| Crystal | Space group | System | Functional | Ground-state Bader charge of As [e] | Shift in the QTAIM atomic charge of As from its value in the defect-free crystal [e] |
|---|---|---|---|---|---|
| zinc blende gallium arsenide | F-43m, No. 216 | S$_{\mathrm{As}}$, charge +1, atom: As with 4 Ga at 2.44 to 2.47 Å, 4.0 Å from the defect | r2SCAN | -0.66 | 0.01 |